Computed values

With MACE-MPA-0 (machine-learned potential), we obtain for Mg2SnGeP4 in No. 82 a volume per atom of 23.8 Å³ per atom.

Calculations on Cr3Pt7 in No. 12 with PBEsol yield an electronic DOS in a window of about ±0.2 eV centered on the Fermi energy of 1.128 states/eV per atom, a spin polarization near the Fermi level of 60.78 % and a largest atomic spin magnetic moment of 2.691 μB. Experiment gives Cr1.2Pt2.8 (alloy, Cu3Au type, Pm-3m) an ordered moment of 2.56 μB (for Cr, 300 K, assuming equal Cr moment on both sites, neutron diffraction plus magnetization).

Calculations on Al7P6Sb in Cm with MS2 yield a calculated band gap of 0.87 eV.

Calculations on Cu2SiS3 in No. 9 (in the Cu2SiSe3 lattice) with HSE06 yield a calculated lowest direct band-gap energy E_dir of 2.529 eV.

Calculations on BeMgHgSe3 in No. 8 with HSE06 yield a calculated lowest direct band-gap energy E_dir of 2.135 eV.

Calculations on SnGeSeTe in No. 166 (R-3m configuration, 38% heteroatomic pairs) with revTPSS (remark: doubtful: it includes the strain energy of another functional's geometry) yield a configurational energy relative to the ordered R-3m structure containing 25% unlike pairs of -0.007 meV per atom.

Calculations on InSc2Ni in No. 123 with r2SCAN yield an electronic DOS in a window of about ±0.2 eV centered on the Fermi energy of 0.531 states/eV per atom and a Fermi velocity averaged over the Fermi surface of 4.960 10⁵ m/s.

Calculations on LaCo2Zn2 in I4/mmm (on the lattice of LaPt2Zn2) with PBEsol yield a magnetic moment of 0.31 μB per atom.